Calculated properties

Formula  Space group  Method  Average distance between Cu and its 14 nearest neighbours [Å]
Ta6CuPd3  Amm2  r²SCAN  2.926